{"compound": "Sc3C2", "space_group": "No. 167", "method": "DFT-r2SCAN", "volume dependence of the magnetic moment, ∂ln m/∂ln V": 2.56, "K [GPa]": 131}
{"compound": "Y2Ni2SiC", "space_group": "Immm", "method": "DFT-r2SCAN", "elastic constant C44 [GPa]": 19.3, "elastic constant C55 [GPa]": 35.9, "elastic constant C66 [GPa]": 64.7}
{"compound": "In2ZnTe2S2", "space_group": "No. 5", "method": "DFT-HSE06", "computed min. direct gap [eV]": 1.51, "computed fundamental gap including spin–orbit effects [eV]": 1.42, "computed minimum vertical band gap in the presence of SOC [eV]": 1.42}
{"compound": "Sn2CaS3", "space_group": "No. 164", "method": "DFT-r2SCAN", "basal-plane hole effective mass [m0]": 0.22, "hole effective mass along [001] [m0]": 0.27}
{"compound": "MgZr4Ru5", "space_group": "P4/mmm", "method": "DFT-r2SCAN", "interband imaginary permittivity ε″ at 3 eV": 20, "interband imaginary permittivity ε″ at 5 eV": 13}
{"compound": "Ca4Rh", "space_group": "I41/amd", "method": "DFT-r2SCAN", "Rh 4d PDOS per atom integrated over occupied states": 9.1, "rhodium 4d band centre (filled states only, Fermi level at zero) [eV]": -1.95}
{"compound": "Ga3CuIr4", "space_group": "No. 139", "method": "DFT-r2SCAN", "remark": "metallic, and in good metals electrons carry most of the heat", "B/G ratio": 2.46, "longitudinal elastic wave velocity (vl) [km/s]": 4.93, "transverse elastic wave velocity vt [km/s]": 2.53, "Debye velocity [km/s]": 2.83, "Debye temperature θD [K]": 354, "κ_min [W/m·K]": 0.98}
{"compound": "GeIrS3", "space_group": "No. 11", "method": "r2SCAN+rVV10", "incompressibility [GPa]": 51}
{"compound": "KPO3", "space_group": "No. 14", "method": "DFT-HSE06", "computed min. direct gap [eV]": 7.04, "computed fundamental gap including spin–orbit effects [eV]": 7.04}
{"compound": "Ba3CuTi2O8", "space_group": "C2/m", "method": "r2SCAN+U", "ΔE_hull [meV per atom]": 64, "density [g/cm³]": 5.30}
{"compound": "Ag2BaSi2", "space_group": "No. 129", "method": "DFT-r2SCAN", "formation energy from the elements [eV atom⁻¹]": -0.16}
{"compound": "PbIrZrLi", "space_group": "No. 216", "method": "r2SCAN with spin–orbit coupling", "valence-band spin splitting Δv [meV]": 0.00, "spin-splitting parameter α of the valence band [eV Å]": 0.07, "conduction-band spin splitting [meV]": 220}